Computed values

bare amorphous InGaZnO4 substrate, surface Zn atom (bonded to 3 O, and to Cl of the adsorbate; 1.7 Å below the adsorbate-free surface's top heavy atom) beside intact adsorbed AlCl3, adsorption density 0.86 nm⁻² by r2SCAN ΔSCF on r2SCAN+rVV10 geometries (remark: its lab check passed, but had no case like this; one small patch, and a learned potential made the glass) → EB(Zn 2p3/2) − EB(substrate Zn 2p3/2) 0.53 eV, initial-state part of BE(Zn 2p3/2) − BE(substrate Zn 2p3/2) 0.47 eV, relaxation contribution to the Zn 2p3/2 chemical shift with respect to the substrate peak 0.06 eV
wurtzite (B4) ZnO with a bare (10-10) surface, surface Zn atom (bonded to 2 O, and to 2 Cl of the adsorbate; 1.4 Å above the adsorbate-free surface's top heavy atom) beside the adsorbed product of the step HfCl3* → HfCl2* + Cl* (earlier: HfCl4 dissociates at its bond to Cl), adsorption density 0.75 nm⁻² by r2SCAN ΔSCF on r2SCAN+rVV10 geometries (remark: its lab check passed, but had no case like this; the product may have lower forms) → EB(Zn 2p3/2) − EB(substrate Zn 2p3/2) 1.41 eV, initial-state part of BE(Zn 2p3/2) − BE(substrate Zn 2p3/2) 1.25 eV, relaxation contribution to the Zn 2p3/2 chemical shift with respect to the substrate peak 0.16 eV
hydroxylated α-Al2O3(0001) (15.3 bridging OH/nm²), Zn atom (bonded to 2 C, and to O of the surface) of intact adsorbed ZnMe2, adsorption density 0.73 nm⁻² by PBEsol ΔSCF on r2SCAN+rVV10 geometries (remark: not checked against measurements) → core-level Zn 2p3/2 binding-energy shift (relative to Zn bonded to 2 C in gaseous ZnMe2) -2.48 eV